Computed values

With BEEF-vdW, we obtain for Ga2SeS (P3m1) a calculated energy gap of 1.2 eV.
With PBEsol+DMFT, we obtain for TiCoGe (P63/mmc) (on the lattice of MnCoGe) a maximum dynamically screened moment of a d shell in the paramagnetic state of 0.206 Bohr magnetons, a max. instantaneous d moment of 1.607 Bohr magnetons and a quasiparticle mass enhancement of 1.359.